| Compound | Space group | Case | Theory | Remark | top zone-centre optical mode [1/cm] |
|---|---|---|---|---|---|
| In4SiO8 | C2/m | - | r²SCAN | without LO-TO splitting | 898 |
| KSbS2 | P-3m1 | - | HSE | without LO-TO splitting | 259 |
| ordered Hf1.5Ti0.5Pd | P4mm | ε_biax = -0.8% in the (001) plane | GGA-PBEsol | without LO-TO splitting | 261 |
| fluorite-type PtAl2 | Fm-3m | -3.6% uniaxial strain along [001], other dimensions held | MEAM (force field) | without LO-TO splitting | 452 |
| MgZnO2 | I41/amd | on the lattice of MgNiO2 | MACE-MPA-0 (machine-learned potential) | without LO-TO splitting | 498 |
| Ca4P2ClBr | P2/m | - | r²SCAN | without LO-TO splitting | 305 |
| LiFeF6 | R-3 | +5.4% shear strain between [0001] and [11-20] | PET-OMat-S (machine-learned potential) | without LO-TO splitting | 615 |
| ScMoV4 | F-43m | on the lattice of ScMoCr4 | PET-OMat-S (machine-learned potential) | without LO-TO splitting | 392 |
| MgVGe | P4/nmm | at 2 GPa | PET-MAD-S 1.6 (machine-learned potential) | without LO-TO splitting | 313 |
| PtGe2 | Fm-3m | - | HSE | without LO-TO splitting | 177 |
| AlBP2 | R3m | +2% uniaxial strain parallel to [0001] | r²SCAN | without LO-TO splitting | 688 |
| MoSbF6 | R-3 | - | HSE | doubtful: it relaxed to a cell whose proportions differ from the given one's by over 8%; without LO-TO splitting | 588 |
| ordered W0.5Mo0.5Se2 | Cm | at 4 GPa | HSE06+D3 | without LO-TO splitting | 364 |
| BaCd5 | P6/mmm | - | GGA-PBEsol | without LO-TO splitting | 155 |
| Ir5Pt | Cmmm | -1% biaxial strain in the (001) plane | GGA-PBEsol | without LO-TO splitting | 205 |
| Hg4ZnSe2Te3 | R3m | - | Stillinger-Weber (force field) | without LO-TO splitting | 289 |